Computed values

MgZn2Se2Te in Cm, (010) surface, 8.3 Å film; DFT (LDA) (remark: doubtful: it includes the strain energy of another functional's geometry); surface energy: 0.47 J m-2